BaSrH$_4$ (space group Pmc2$_1$), element: H, temperature: 600, vacancies: 2 by PET-MAD corrected by rev-vdW-DF2, by classical dynamics (remark: the mean slope of a curved Arrhenius plot) -> activation energy of H's diffusion with 2% of its sites empty, in dynamics under a potential corrected by DFT 0.40 eV